1. orthorhombic SbAsSeS2 (Pnma): r²SCAN+D4 ρ 4.48 g/cm3, formation energy with respect to competing phases 26 meV per atom
2. trigonal Bi2Zn2Sb4Te4Se3S4 (P-3m1): r²SCAN+rVV10 ρ 6.06 g/cm3, formation energy with respect to competing phases 54 meV per atom, E_coh 3.01 eV per atom
3. orthorhombic aluminum monoiodide (Cmcm), no spin: r²SCAN+U+rVV10 ρ 4.33 g/cm3, density of states at the Fermi energy 0.033 per eV per atom
4. orthorhombic CdSnS2 (Pnma): r2SCAN meta-GGA ρ 4.80 g/cm3, formation energy with respect to competing phases 35 meV per atom, E_coh 3.17 eV per atom